Calculated properties

WPt5Zn4(110) (P4/mmm, No. 123) (7.9-Å-thick slab) was studied in hybrid DFT (HSE06), where its WF equals 4.74 eV.

Hf2MoPd(110) (P4/mmm, No. 123) (4.7-Å-thick slab) was studied in DFT (r2SCAN), where its WF equals 4.18 eV.

Within r²SCAN+SOC, the (11-20) surface of Mg4Ir2GeSi (P-6m2) (6.3 Å film) is found to have a WF of 4.13 eV.

Within HSE12, the (110) surface of WTiO4 (I41md) (9.5 Å film) is found to have a WF of 4.72 eV.

Within optB88-vdW, a (10-10)-oriented surface of dihafnium selenide (Hf2Se) (P63/mmc, No. 194) (11.8-Å-thick slab) is found to have a WF of 4.12 eV.

BaAu3Ge(100) (I4mm, No. 107) (4.7-Å-thick slab) was studied in r²SCAN+SOC, where its WF equals 3.45 eV.

Within DFT (LDA), Hf3Zr2Mn(100) (Cmmm, No. 65) (7.3-Å-thick slab) is found to have a WF of 4.32 eV.

A 2D slab of NiTa2S6 (C2/m, No. 12) (2L) was studied in r²SCAN+D3(BJ) (remark: doubtful), where its WF equals 5.68 eV.

Within hybrid DFT (HSE06), the (101) surface of Ti2RuNi2Al5 (P4/mmm) (8.6 Å film) is found to have a WF of 3.89 eV.

HfCuGe2(101) (P4/nmm, No. 129) (6.9-Å-thick slab) was studied in MS-B86bl, where its WF equals 4.77 eV.

A (110) film of SrLa4Ag5 (about 8 Å thick, with Zn for the outermost Ag) was studied in BEEF-vdW, where its WF equals 3.17 eV.

Within r²SCAN+D3(BJ)-ATM, the (11-20) surface of ZrTiNb2N4 (P3m1) (6.0 Å film) is found to have a WF of 3.74 eV.

The (100) surface of In6GaBi2 (C2/m) (9.2 Å film) was studied in hybrid DFT (HSE06), where its WF equals 4.00 eV.

Ag6Cu(11-20) (R-3, No. 148) (11.2-Å-thick slab) was studied in vdW-DF2, where its WF equals 4.36 eV.

SrNiSi2(10-10) (R-3m, No. 166) (6.7-Å-thick slab) was studied in r²SCAN+rVV10, where its WF equals 3.64 eV.

Within TM, Ni2ZrGe2(100) (P4/nmm, No. 129) (7.6-Å-thick slab) is found to have a WF of 4.17 eV.

Within DFT (r2SCAN), TaVCrC2(11-20) (R3m, No. 160) (4.5-Å-thick slab) is found to have a WF of 3.84 eV.

Within WC, the point defect Te_Bi in a sheet of AlBiSe (on 1 of 12 sublattice sites) is found to have a WF of 3.42 eV.

Within r²SCAN+SOC, RhPt2Al4(0001) (R-3m, No. 166) (13.7-Å-thick slab) (remark: doubtful) is found to have a WF of 4.27 eV.

Within DFT (r2SCAN), a slab model of the (11-20) surface of gadolinium diboride (GdB2) (slab thickness of about 8 Å) is found to have a WF of 2.91 eV.

Within rVV10, the (110) surface of MgZrPd2 (Fm-3m) (9.2 Å film) is found to have a WF of 4.12 eV.

PdNiSn(10-10) (P-62m, No. 189) (6.1-Å-thick slab) was studied in DFT (PBEsol), where its WF equals 4.69 eV.

Within rVV10, CoNi2(0001) (P-3m1, No. 164) (6.0-Å-thick slab) is found to have a WF of 5.07 eV.

Rh3Ga(111) (Pm-3m, No. 221) (8.8-Å-thick slab) was studied in DFT (PBEsol), where its WF equals 5.01 eV.